DFT results

Compound, Space group, System, Method, Remark, Substitution energy [eV]
CdZnIn4O8, I-4m2, "N substituting for O (next to 3 In and 1 Zn), 1 in 16", revPBE, doubtful: it includes the strain energy of another functional's geometry, 4.5
rhombohedral NaLiTaNbO6, R3, "Co replacing Li (Co_Li), 1-in-4 replacement", r2SCAN, doubtful, 3.6
trigonal W2Se3Te, P3m1, "Bi replacing W (Bi_W) (next to 6 Se), 1-in-8 replacement", LDA, doubtful: it includes the strain energy of another functional's geometry, 4.4
tetragonal CaCuO2, P4/mmm, "Sb replacing Ca (Sb_Ca), 1-in-8 replacement", LAK, doubtful: it includes the strain energy of another functional's geometry, 5.0
Al2AsSb, R3m, "Sn substituting for Sb, 1 in 7", PET-OMAD-S (machine-learned potential), -, 1.1
hexagonal TaNb3N4, P-6m2, "Hf replacing Nb (Hf_Nb) (site 2 of 2), 1-in-12 replacement", MACE-MPA-0 (machine-learned potential), -, -0.6
Ge4Si, C2/m, "Al substituting for Ge (site 2 of 4), 1 in 24", rev-vdW-DF2, doubtful, 0.1
W3MoTe8, Pmm2, "Bi substituting for Te (site 3 of 4), 1 in 16", PBE+D3(BJ), -, 1.4
orthorhombic Nb2WMoS8, Pmm2, "In replacing Nb (In_Nb) (site 2 of 2), 1-in-4 replacement", MACE-MPA-0 (machine-learned potential), doubtful: it includes the strain energy of another functional's geometry, 4.0
MoSeTe, P-6m2, "P substituting for Se, 1 in 8", r²SCAN+rVV10, doubtful: it includes the strain energy of another functional's geometry, 1.2
orthorhombic GeSiO4, C2221, "Al replacing Ge (Al_Ge), 1-in-4 replacement", PET-OMat-S (machine-learned potential), -, -1.3
In4AsN3, P-43m, "Sn substituting for N, 1 in 12", PET-OMat-S (machine-learned potential), -, 0.5